Computed values

| Compound | Symmetry | Case | Theory | Remark | Result | observed |
|---|---|---|---|---|---|---|
| tetragonal titanium monosilicide (TiSi) | P4/mmm | - | LDA | doubtful: it includes the strain energy of another functional's geometry | enthalpy of formation 0.01 eV per atom | TiSi (Pnma): formation enthalpy = -39.2 kcal/mol (298 K) |
| monoclinic K3Sc3Se2STe3 | Cm | uniaxial [100] strain of +1.6%, laterally clamped | TASK | - | calculated smallest direct gap 2.107 eV | - |
| monoclinic CoWMo6 | C2/m | - | HSE03 | not the ground state | volume 15.1 Å³/atom | - |
| orthorhombic LaAg2Pt3 | Cmmm | in the LaRh2Pt3 lattice | r2SCAN | - | average distance from each atom to its closest neighbor 2.715 angstrom; mean distance d_avg of the 8 nearest atoms from the Ag site 2.685 angstrom | - |
| H3F2 | P1 | - | HSE06+D3(BJ) | without LO-TO splitting | highest optical phonon frequency at Γ 4367 cm-1 | - |
| tetragonal InAlSb2 | P-4m2 | (001) biaxial strain, ε = +1% | PBEsol | - | calculated smallest direct gap 0.463 eV | - |
| rhombohedral Sn7SSe5Te | R3m | - | PET-OMat-S (machine-learned potential) | without LO-TO splitting | highest optical phonon frequency at Γ 194 cm-1 | - |
| rhombohedral SnPb3Se3Te | R3m | - | PBEsol | doubtful | average high-frequency dielectric constant 14.09; mean long-wavelength refractive index 3.754 | - |
| rhombohedral tellurium disulfide (TeS2) | R-3m | - | HSE06+D3 | - | lattice parameter a 3.769 angstrom; c 18.47 angstrom; ρ 4.202 g/cm^3; average distance from each atom to its closest neighbor 2.653 angstrom; distance from sulfur to the closest atom in its first coordination shell 2.653 angstrom; longest S–neighbour distance in the first coordination sphere 2.653 angstrom | - |
| orthorhombic InGa3Al2P6 | Pmm2 | - | PET-OMAD-S+D3(BJ) (machine-learned potential) | - | enthalpy of formation -0.37 eV per atom | - |
| orthorhombic CBrN | Pmmn | - | HSE06+D3 | - | volume 24.0 Å³/atom | - |
| tetragonal Mg2NiPd3Al2 | I4mm | - | PET-OMat-S (machine-learned potential) | - | bulk modulus K 110 GPa | - |
| CsCl-type RhIn | - | (001) in-plane biaxial strain of -3%, no out-of-plane cell relaxation | r2SCAN+rVV10 | - | electronic DOS in a window of about ±0.2 eV centered on the Fermi energy 0.399 states/eV per atom; mean magnitude of the group velocity on the Fermi surface 5.433 10⁵ m/s; energy relative to the unstrained structure 35.51 meV atom⁻¹; mean in-plane stress σ∥ (positive = tensile) -12.44 GPa | - |
| monoclinic Sr5Ca3N4Se | Cm | - | r2SCAN | - | enthalpy of formation -0.96 eV per atom | - |
| β-ZrSi | Cmcm | +2.4% uniaxial strain along [010] | LDA | - | calculated band gap 0.00 eV | unstrained ZrSi (B27, Pnma): band gap = 0 eV (metallic, no gap) |
| RbKBaSrI6 | R3 | - | PET-OMAD-S+D3(BJ) (machine-learned potential) | - | volume 46.2 Å³/atom | - |
| BaZn2Ge2 | Fmmm | - | r2SCAN | - | enthalpy of formation -0.44 eV per atom | - |
| trigonal Ba2SrCd2 | P-3m1 | - | r2SCAN | - | enthalpy of formation -0.24 eV per atom | - |
| monoclinic In3TeS2 | C2/m | - | LDA | - | harmonic mean of the directional hole effective masses 0.177 m₀ | - |
| trigonal HfMo3C2N2 | P-3m1 | - | PBEsol | - | bulk modulus K 332 GPa | - |
| monoclinic AuVO3 | Cm | - | AK13 | - | average high-frequency dielectric constant 5.570; mean long-wavelength refractive index 2.360 | - |
| orthorhombic TaW2Mo | Immm | at a pressure of 4 GPa | HISS | - | electronic DOS in a window of about ±0.2 eV centered on the Fermi energy 0.304 states/eV per atom; mean magnitude of the group velocity on the Fermi surface 8.349 10⁵ m/s | - |
| L12 TiPt3 | - | at a pressure of 4 GPa | PBEsol | - | lowest Γ-point phonon frequency excluding acoustic modes (imaginary reported as negative) 109.6 cm-1 | - |
| cubic HfZrMoAu | F-43m | - | PET-OMat-S (machine-learned potential) | - | enthalpy of formation -0.28 eV per atom | - |